DFT results

Zr3ScSb2 in P-4m2, tetragonal by BLYP (remark: doubtful: it includes the strain energy of another functional's geometry) → energy relative to the composition-weighted average of Sc2Sb and Zr2Sb in their P4/nmm forms 53.82 meV atom⁻¹